Simulation summary

With HSE12, we obtain for Nb4C3N [P4/mmm] (on the lattice of Hf4C3N) a density of states within about 0.2 eV of the Fermi level of 0.350 states/eV per atom.